Computed values

Task: estimate the r²SCAN+rVV10 result for isopropoxodimethylaluminium adsorbed on a full inhibitor layer of acetylacetone (enol) (bound by Hacac + OH* → C5H7O2* + H2O; 3.6 per nm²), less one molecule per cell, on a-Al2O3 with an OH site density of 7.2 sites/nm² (simulation cell cross-section 1.11 nm²) (remark: a better pose may have been missed; one patch of a glass that a learned potential made; the slab has a lower form).
Answer: shortest distance from the molecule's Al to the surface's O 1.85 Å, height of the precursor's Al above the undisturbed layer's top heavy atom -2.0 Å and net Bader charge of the adsorbed molecule 0.03 e

Task: estimate the r²SCAN+rVV10 result for triethylaluminium adsorbed on a full inhibitor layer of (dimethylamino)trimethylsilane (bound by SiMe3(NMe2) + H* → SiC3H9* + C2H7N; 0.7 per nm²) on methylated amorphous SiO2 as a model for SiOCH, with 2.8 Si–CH3 nm⁻² and 1.4 OH nm⁻² (simulation cell cross-section 1.45 nm²) (remark: one patch of a glass that a learned potential made; the slab may have a lower form).
Answer: shortest distance from the molecule's Al to the surface's O 2.11 Å, height of the precursor's Al above the undisturbed layer's top heavy atom -1.3 Å and net Bader charge of the adsorbed molecule 0.03 e